Nb9O18I10 [C2/m], no spin; r2SCAN+rVV10; heat of formation -2.1 eV atom⁻¹
RhLuS3 [Pnma, No. 62]; DFT-r2SCAN; heat of formation -1.4 eV atom⁻¹